First-principles data

Compound  System  Theory  Weight of Ti-centered 3d orbitals in the fragmented anion's excess-electron orbital [%]  Weight of F-centered 2p orbitals in the fragmented anion's excess-electron orbital [%]  Fraction of the fragmented anion's excess-electron orbital lying outside the occupied free-atom shells [%]  Root-mean-square (RMS) radius of the attached electron's orbital in the fragmented anion [Å]
gaseous TiF4(PH3)  name: tetrafluoro(phosphine)titanium  ωB97M-V//ωB97X-D3(BJ)  73  14  10  1.1